optPBE-vdW predicts that Se substituting for O in Sr4IrO6 in R-3c (1 in 24) (remark: doubtful: it includes the strain energy of another functional's geometry) has a substitutional energy of 3.53 eV.

HSE06 hybrid DFT predicts that Sn at the Al position (Sn(Al)) (next to 2 As and 2 P) in ordered Ga0.5Al0.5P0.25As0.75 in #38 (substitution level 1/8) (remark: doubtful) has a substitutional energy of 2.20 eV.

r2SCAN+D3(BJ) gives O at the N position (O(N)) (site 3 of 7) in Sc4In3N7 in #44 (substitution level 1/14) a substitutional energy of -2.30 eV.

DFT-LDA predicts that N substituting for Se in 2H-NbSe2 in P63/mmc (1 in 16) (remark: doubtful: it includes the strain energy of another functional's geometry) has a substitutional energy of 0.11 eV.

GGA-PBEsol predicts that Zn at the Si position (Zn(Si)) in Cu5Si2S7 in #1 (substitution level 1/4) has a substitutional energy of 0.79 eV.

GGA-PBEsol predicts that Ge at the Ga position (Ge(Ga)) in SrZn3Ga in #107 (substitution level 1/5) has a substitutional energy of -0.31 eV.

GGA-PBEsol gives Sn substituting for Cr in NbCrN in P4/nmm (1 in 8) a substitutional energy of 2.44 eV.

r2SCAN meta-GGA gives Cl at the S position (Cl(S)) in CsAcS2 in #166 (substitution level 1/14) (remark: doubtful) a substitutional energy of 0.48 eV.